First-principles data

r²SCAN on HSE06 geometries predicts that the (N_{O}–N_{O}) defect complex in B4 ZnO (charge +1, spin 1/2, about C1 symmetry, nucleus: Zn with 3 O at 1.91 to 1.93 Å and 1 N at 2.10 Å, 2.1 Å from the atom with the most spin) (remark: this charge is never the stable one) has an eQV_zz/h (⁶⁷Zn) of 39.9 MHz and a spin-up minus spin-down electron count in the atom's Voronoi cell of 0.024 electrons.